With PBEsol on HSE06 geometries, we obtain for Cu on Ge's site in rutile GeO2 (space group P42/mnm) (charge +1, spin 2, about C2v symmetry, nucleus: O with 3 Ge at 1.87 to 1.90 Å, 4.34 Å from the atom with the most spin, mean of 2 alike) (remark: not a gapped ground state in this method) an isotropic ¹⁷O hyperfine coupling a of -2.70 MHz, an axial ¹⁷O hyperfine coupling b (A∥ = a + 2b) of -0.67 MHz, a quadrupole coupling eQVzz/h of ¹⁷O of 7.66 MHz and a net spin on the atom (in its Voronoi cell) of 0.029 electrons.